{"formula": "V2AlC MAX phase", "sg": "P6_3/mmc", "xc": "SCAN", "density of states N(E) averaged over approximately E_F ± 0.2 eV [states/eV per atom]": 0.540}
{"formula": "Co1 La1 Pd1 Sb2", "sg": "P4/nmm", "xc": "WC", "density of states N(E) averaged over approximately E_F ± 0.2 eV [states/eV per atom]": 0.484}
{"formula": "La1 Mn1 N1 P1", "sg": "P4/nmm", "case": "-1.5% biaxial strain in the (001) plane", "xc": "DFT-LDA", "density of states N(E) averaged over approximately E_F ± 0.2 eV [states/eV per atom]": 0.581, "spin polarisation near the Fermi level [%]": 6.90, "largest atomic spin magnetic moment [μB]": 0.441}
{"formula": "Hf1 Ir1 Si5", "sg": "P4/mmm", "case": "on the lattice of HfIrGa5", "xc": "HSE06 hybrid DFT", "density of states N(E) averaged over approximately E_F ± 0.2 eV [states/eV per atom]": 0.540}